At the r2SCAN ΔSCF level, an O atom (neighbours Zn at 1.94 Å (which has 4 O), In at 2.16 Å (7 O), In at 2.20 Å (6 O), In at 2.20 Å (7 O); 3.12 Å from the defect) at an O vacancy holding one H (charge +1; as H on metal; the missing O was bonded to 2 In, 1 Ga and 1 Zn; nearest metals Zn at 1.8 Å, In at 2.0 Å, In at 2.1 Å, Ga at 2.8 Å and Ga at 3.5 Å) in amorphous In-Ga-Zn-O (In:Ga:Zn = 3:1:2) (remark: not checked against measurements; a learned potential made the glass; without the cell's charged background, about 0.2 eV higher per unit of positive charge) shows an O 1s BE shift vs. mean O BE of the defect-free film of -0.41 eV.
At the HSE06 (relaxed in HSE06) level, an O vacancy filled by one H in amorphous Ga2O3 (per-site values, averaged) (remark: a learned potential made the glass; not checked against measurements; the RPA puts such levels lower in energy) shows a charge-state transition level (+/−) under the CBM of -0.03 eV and a +1/-1 defect level depth below the conduction band edge (positive = below E_C), after any hop to a lower-energy site in each charge state of -0.09 eV.
According to transition-state theory on optB88-vdW//r2SCAN+rVV10, the reaction Ru(tmm)(CO)3 → Ru(tmm)(CO)2* + CO (Ru(tmm)(CO)3 = tricarbonyl(trimethylenemethane)ruthenium) at a full inhibitor layer of ethanol (bound by EtOH + OH* → C2H5O* + H2O; 5.6 per nm²), less one molecule per cell, on Cu2O(100) with 5.6 bridging OH per nm² (a model of copper's native oxide) (1.43 nm² cell, gas at 10 Pa) (remark: not checked against measurements; with estimated vibrations) has a log10 of the net rate per site in s⁻¹ at 150 °C, ignoring competing reactions of -23.4, a log10 of the net rate per site in s⁻¹ at 250 °C, ignoring competing reactions of -19.2 and a log10 of the net rate per site in s⁻¹ at 350 °C, ignoring competing reactions of -16.3.
At the rev-vdW-DF2 level, P_Rh in Rh(110) (site depth 1.2 Å) (P shifts off the site during geometry optimization) (remark: this method missed its lab check on pure metals) shows a reaction energy of P-for-Rh substitution by PH3 gas, with 3/2 H2(g) and solid Rh as by-products of -1.83 eV and an E_seg (vs. equivalent site 5.2 Å deep, negative when this site is preferred) of -1.26 eV.
According to r2SCAN + transition-state theory, interstitial H in amorphous In-Zn oxide (In:Zn = 5:1) (174-atom sample no. 7) (remark: a learned potential made the glass; the activation energy is too high, to judge by measurements) has a log10 of the defect diffusion coefficient in cm²/s for charge state +1 at 100 °C of -17.2, a log10 of the defect diffusion coefficient in cm²/s for charge state +1 at 200 °C of -14.1, a log10 of the defect diffusion coefficient in cm²/s for charge state +1 at 300 °C of -12.1 and a log10 of the defect diffusion coefficient in cm²/s for charge state +1 at 400 °C of -10.7.
According to optB88-vdW//rev-vdW-DF2, a CN overlayer on the Si-terminated (011) face of IrSi (b < a < c axis setting) (lateral cell area: 1.57 nm²) (remark: not checked against measurements; the surface itself rearranges; lies above a mixture of thinner and denser layers in rev-vdW-DF2) has a Ē_f per adsorbate (θ = 8.9 nm⁻², zero of energy: CH4(g), NH3(g), H2(g)) of 2.54 eV.
At the BEEF-vdW on rescaled rev-vdW-DF2 geometries level, a single C-for-Si substitution 3.0 Å under the mixed Co–Si termination of CoSi(100) (C shifts off the site during geometry optimization) (remark: the same calculation in rev-vdW-DF2 missed its lab check on pure metals; the clean slab may be magnetic) shows a substitutional incorporation energy (C supplied by gaseous CH4 minus 2 H2, displaced Si going to crystalline Si) of 4.93 eV.
At the r2SCAN+rVV10 level, a shorted capacitor of tetragonal (P4mm) PbTiO3 (001) between TiN(001) electrodes (17 cation planes thick, ending in PbO, rock-salt TiN strained to fit the film, abrupt single-domain model, planes counted from the interface that the polarization points away from) (remark: not checked against measurements; the electrode is strained by up to 8.1%) shows a mean cation Bader charge q_Bader in cation plane 13 of 1.43 e, a mean cation Bader charge q_Bader in cation plane 14 of 2.28 e, a mean cation Bader charge q_Bader in cation plane 15 of 1.42 e, a mean cation Bader charge q_Bader in cation plane 16 of 2.26 e and a mean cation Bader charge q_Bader in cation plane 17 of 1.03 e.
At the HISS + transition-state theory with a kT/h prefactor level, regular Hf-O bond near the a-HfO2/a-SiO2 interface (2.1 Å into the amorphous HfO2 from interface 1, total charge 0, reaction: Hf-O + H2 → Hf-H + H-O) (remark: one path at one site in one model; not checked against measurements) shows a base-10 logarithm of the zero-point-corrected forward rate in s⁻¹ at 125 °C of -13.0, a base-10 logarithm of the zero-point-corrected forward rate in s⁻¹ at 400 °C of -2.2, a log10(k_rev/s⁻¹) with zero-point energy correction at 125 °C of 10.2 and a log10(k_rev/s⁻¹) with zero-point energy correction at 400 °C of 11.5.
At the LAK on r2SCAN geometries level, an O atom (bonded to 2 In and 1 Zn; 3.07 Å from the defect) at an O vacancy holding one H (charge +1; as H on metal; the missing O was bonded to 1 Ga and 2 Zn; nearest metals Zn at 1.7 Å, Zn at 1.8 Å, Ga at 2.6 Å, Zn at 3.1 Å and Ga at 3.2 Å) in amorphous In-Ga-Zn-O (In:Ga:Zn = 1:1:2) (remark: such values missed their lab check; a learned potential made the glass) shows a nuclear quadrupole coupling constant C_Q of ¹⁷O of 3.03 MHz.
According to DFT (LDA), the perovskite phase of SrHfO3 (single-domain Pnma film, (110) epitaxy, isotropic in-plane strain -2%, pseudocubic b ≥ a, lattice vectors held fixed, 0 K) (remark: not checked against measurements) has a cross-plane relative permittivity ε_r from the D–E chord between ±1 MV/cm of 27.7, an induced polarization along the film normal at E = 1 MV/cm of 2.36 μC/cm² and a stored energy density U (E = 1 MV/cm, out of plane) of 1.18 J/cm³.
At the ωB97M-V//ωB97X-D3(BJ) level, the gas-phase ion-pair formation e⁻ + ZrCp2Me2 → ZrCp2Me⁺ + CH3⁻ + e⁻ (remark: not checked against measurements) shows a thermochemical threshold E_th(0 K) of 8.30 eV.
At the r2SCAN ΔSCF on r2SCAN+rVV10 geometries level, an N atom (bonded to 2 C and Ga) of intact adsorbed Ga(NMe2)3 on α-cristobalite SiO2(101) with 4.9 Q³ silanols/nm² (areal coverage of 0.61 per square nanometer) (remark: its lab check passed, but had no case like this; at best metastable, as a reacted form is lower) shows a BE(N 1s) relative to E_vac of the surface prior to adsorption (single-line experimental calibration) of 403.65 eV.
At the r2SCAN on r2SCAN+rVV10 geometries level, a surface Ni atom (bonded to H and 5 Si, and to Si of the adsorbate; 0.2 Å above the adsorbate-free surface's top heavy atom) beside intact adsorbed trisilylamine on pristine NiSi(010) in the Pnma setting with b as the smallest lattice parameter (areal coverage of 0.89 per square nanometer) (remark: the thin slab distorts; the surface is metastable, as it has a lower form; partly dissociated, with a bond stretched by over 18%; at best metastable, as a reacted form is lower) shows an atoms-in-molecules (AIM) charge on Ni in the ground state of -0.16 e and a final-state Bader charge of Ni, including the core-hole charge of 0.15 e.
At the PBEsol on HSE06 geometries level, the Vac_N–P_Si complex in β-Si3N4 (charge +1, spin 1/2, on the N site with 3 Si at a mean 1.74 Å, about C1 symmetry, nucleus: Si with 3 N at 1.72 to 1.75 Å, 3.1 Å from the atom with the most spin) (remark: this charge is never the stable one; the isotropic part lacks core polarization) shows a ²⁹Si Fermi contact term of -138 MHz and a b(²⁹Si) (A∥ = a + 2b) of -12.8 MHz.
According to hybrid DFT (HSE06), an In atom (bonded to 6 O at 2.01 to 2.45 Å; 0.7 Å into the amorphous SiO2 from the interface) in a stack of amorphous InGaZnO4 capped with amorphous SiO2 (remark: one small model of the interface) has a ground-state intrinsic atomic orbital charge q_IAO of In of 1.30 e.
According to DFT-PBEsol, tin arsenide (Sn4As3) (R-3m, no. 166) (r2SCAN-relaxed structure) (remark: without dispersion, so weakly bound layers or chains may lie too far apart) has a ballistic conductance per unit area across the (0001) plane of 0.315 ×10¹⁵ S/m², a ballistic conductance per unit area across the (10-10) plane of 0.453 ×10¹⁵ S/m², a ballistic conductance per unit area across the (11-20) plane of 0.457 ×10¹⁵ S/m² and a ballistic conductance per unit area across the (10-11) plane of 0.450 ×10¹⁵ S/m².
At the DFT (r2SCAN) level, P21/c ZrO2 with 6.25% of the cations replaced by Ce (in-plane cell vectors of the polar phase's (001) plane scaled by -2% biaxial strain, own orientation of lowest energy, one special quasi-random Zr30Ce2O64 cell) (remark: not checked against measurements) shows a relative energy with respect to the ferroelectric Pca2_1 film of -26.3 meV per formula unit.
According to ωB97M-V//ωB97X-D3(BJ), the gas-phase reaction HfCl4 + HOSiH2OSiH2OH → Hf(OSiH2OSiH2OH)Cl3 + HCl (path: direct proton transfer from the second OH; second reactant: a molecular model of a pair of neighbouring silanols; surface modeled: silica) (remark: not checked against measurements; the saddle lies below the separated products) has a Δ‡H at 298 K (singlet PES, referenced to separated reactants) of -68.4 kJ/mol.
At the HSE06 on r2SCAN geometries level, interstitial Na at the intrinsic stacking fault on (111) in BN (F-43m, no. 216) (q = +1) (remark: not checked against measurements) shows a minimum segregation energy over sites in the planar fault, for the side of the polar fault on which the defect has the lower energy, negative if bound to the fault of -1.979 eV.
According to transition-state theory with Eckart tunneling on PBE0-D3(BJ)//ωB97X-D3(BJ), the oxidative addition reaction Ni(PF3)3 + NH3 → NiH(NH2)(PF3)3 in the gas phase (remark: the same calculation in ωB97M-V missed its lab check on rates; needs a change of spin, so may be far slower; may be far slower at low pressure; a path in another spin may be far faster) has a log10(k_∞/cm³ molecule⁻¹ s⁻¹) at 100 °C on the triplet surface of -47.5, a log10(k_∞/cm³ molecule⁻¹ s⁻¹) at 200 °C on the triplet surface of -40.2, a log10(k_∞/cm³ molecule⁻¹ s⁻¹) at 300 °C on the triplet surface of -35.3 and a log10(k_∞/cm³ molecule⁻¹ s⁻¹) at 400 °C on the triplet surface of -31.8.
At the RPBE ΔSCF on r2SCAN+rVV10 geometries level, a C atom (bonded to H and C, and to Al and 2 Ni of the surface; one of 2 alike) of intact adsorbed C2H2 on clean (110) surface of NiAl (areal coverage of 1.08 per square nanometer) (remark: not checked against measurements) shows a shift in carbon 1s binding energy from that of carbon bonded to hydrogen and carbon in C2H2 vapour, once the work function of the surface without the adsorbate is added of -3.11 eV.
According to transition-state theory on r2SCAN+rVV10 (no better than guessing on published processes), the initial uptake of bis(ethylcyclopentadienyl)ruthenium after the inhibitor butylamine (100 Pa; a full layer wherever it stays) on bare TiN(100) surface relative to an amorphous Si3N4 surface with NH2 and NH densities of 4.3 and 4.3 nm⁻² (precursor pressure of 10 Pa) (remark: this method missed its lab check on sticking probabilities; first steps on ideal surfaces, not a film's selectivity; one patch of a glass that a learned potential made; the slab has a lower form; this approach missed its lab check on selectivity; uptake on Si3N4 is rough; uptake on TiN(100) is rough) has a decimal log of the ratio of uptake rates on TiN(100) and on Si3N4 at 150 °C of -7.3, a decimal log of the ratio of uptake rates on TiN(100) and on Si3N4 at 250 °C of -6.6 and a decimal log of the ratio of uptake rates on TiN(100) and on Si3N4 at 350 °C of -4.8.
At the PBE0-D3(BJ)//ωB97X-D3(BJ) level, the gas-phase dissociative ionization e⁻ + toluene → C7H7 (SMILES Cc1[c]cccc1) + H⁺ + 2 e⁻ shows a thermochemical threshold E_th(0 K) of 18.28 eV.